the product complex of the gas-phase abstraction Ir(acac)3 + OH → Ir(CH3C(O)CHC(CH2)O)(acac)2 + H2O (doublet; acac: acetylacetonate) was studied in ωB97X-D3(BJ), where its C-H distance (bond that the reaction breaks) equals 4.55 Å, its C-H Mayer bond order (bond that the reaction breaks) equals 0.00, its O-H distance (bond that the reaction forms) equals 0.97 Å and its O-H Mayer bond order (bond that the reaction forms) equals 0.98.
A C atom (in C12H29N3Ta; bonded to 2 H, N and C; one of 4 alike) of the adsorbed product of the step N-H* + Ta(NtBu)(NEt2)3 → N-Ta(NtBu)(NEt2)2* + HNEt2 on (0001) face of beta-Si3N4 bearing 6.0 NH2 and 6.0 NH species per square nanometre (at a coverage of 0.67/nm²) was studied in r²SCAN on r²SCAN+rVV10 geometries (remark: the product may have lower forms), where its Bader charge of C (ground state) equals 0.42 e, its Bader charge of C (with the core hole, counting its charge) equals -0.74 e, its adsorbate's gain of Bader electrons with the core hole (which overstates the charge transfer) equals 0.11 and its range of the initial-state C 1s shifts over the like atoms (highest less lowest) equals 0.24 eV.